DFT results

| compound | method | relative energy (starting structure = 0) [eV] |
|---|---|---|
| Si: silicon with 3 Si added, structure 52a9ee | PBEsol | 0.18 |